Simulation summary

Cd4S2SeTe(010) surface (space group Cm, monoclinic), 6.4 Å thick film by HSE06@PBE => calculated E_g 2.48 eV
ScBi2SbTe6, bismuth-site gallium (site 2 of 2) in a sheet, 1-in-4 replacement by PET-MAD-S 1.6 (machine-learned potential) => ΔE_sub 0.23 eV
sinoite (disilicon dinitride oxide), (110) facet, 18.9 Å thick film by r²SCAN => electron affinity (EA) 2.60 eV
monoclinic sodium hydroxide(010) surface, 8.4 Å thick film by PBEsol => surface energy σ 0.42 J m-2
CdHgSe2 (space group P3m1), (11-20) surface, 8.7 Å film by PBEsol => surface energy σ 0.23 J m-2
TaWGeSi3 (space group Amm2, orthorhombic) by SevenNet-l3i5 (machine-learned potential) (remark: without LO-TO splitting) => ω_max(Γ) 421 1/cm
Co5Cu (space group Cm) by PBEsol (remark: doubtful: it includes the strain energy of another functional's geometry) => enthalpy of formation 0.09 eV per atom
Fe (space group Fm-3m), (001) surface, 5.1 Å film by PBEsol (remark: doubtful) => average nearest-neighbor distance ⟨d_NN⟩ 2.369 Å, film thickness t from the outermost nuclear positions 3.296 Å, min. internuclear distance 2.369 Å
Cd2GeSiO6 (space group R3) by SevenNet-0 (machine-learned potential) => mean atomic volume 11.3 Å³ per atom
cadmium orthostannate (Cd2SnO4) (space group Pbam, orthorhombic), (010) facet, 10.1 Å thick film by optB88-vdW => calculated E_g 0.62 eV
Ga4AlAs5(010) surface (space group Cm, monoclinic), 8.2 Å thick film by vdW-DF => electron affinity (EA) 3.79 eV
TiSnSSe3 (space group Pm) by r²SCAN+D3(BJ) => average DOS within approximately ±0.2 eV of the Fermi level 0.229 states/eV per atom